Calculated properties

[HSE06] Ir1 P1 Y1 [P-6m2]: mean density of states in a window of roughly ±0.2 eV centred on EF = 0.450 states/eV per atom, Fermi velocity averaged over the Fermi surface = 6.652 10⁵ m/s
[WC] Cu1 Pt1 [P213]: mean density of states in a window of roughly ±0.2 eV centred on EF = 0.783 states/eV per atom
[r2SCAN] FeSi-type CrSi, under biaxial strain of +1.5% in the (111) plane (remark: doubtful: the average over energy may be far from the value at the Fermi level itself, and can even change the other way): mean density of states in a window of roughly ±0.2 eV centred on EF = 0.999 states/eV per atom
[r2SCAN] In2 La1 Pd1 Pt1 [P4/nmm], +1.5% [110]/[001] shear strain (remark: doubtful: it relaxed to a cell whose proportions differ from the given one's by over 8%): mean density of states in a window of roughly ±0.2 eV centred on EF = 0.682 states/eV per atom, strain energy = -0.559 meV atom⁻¹, τ = -0.032 GPa
[HSE12s] Sc2CoRh3Sn2 [Fmmm], +1.5% uniaxial strain along [100]: mean density of states in a window of roughly ±0.2 eV centred on EF = 0.370 states/eV per atom
[PBEsol] Cu2 Fe2 Pt3 [C2/m]: mean density of states in a window of roughly ±0.2 eV centred on EF = 0.696 states/eV per atom, spin polarisation near the Fermi level = -41.46 %, largest local magnetic moment (spin contribution) = 2.833 μB
[BLYP] Ge2 Ir1 [Fm-3m]: mean density of states in a window of roughly ±0.2 eV centred on EF = 0.440 states/eV per atom, Fermi velocity averaged over the Fermi surface = 6.962 10⁵ m/s, VRH shear modulus G = 23.47 GPa, aggregate Young's modulus Y (VRH) = 65.81 GPa, c11 = 142.2 GPa, c12 = 96.64 GPa
[PBEsol] Al4 As1 B1 N4 [R3m], pressurized to 1 GPa: mean density of states in a window of roughly ±0.2 eV centred on EF = 0.081 states/eV per atom